Simulation summary

1. Ta$_2$SiTe$_4$ [P-1]: r2SCAN+rVV10 E$_{form}$ -0.45 eV/atom